Calculated properties

With DFT (r2SCAN), we obtain for BaCa₂MgNi [P4/mmm] a V/N of 32.6 A^3/atom.